DFT results

With HSE06, we obtain for Y2Mn2O5 (Pnma) a ΔH$_{f}$ of -2.88 eV atom⁻¹.
With r2SCAN+rVV10, we obtain for PtSnS2 (Pc) a ΔH$_{f}$ of -0.46 eV atom⁻¹.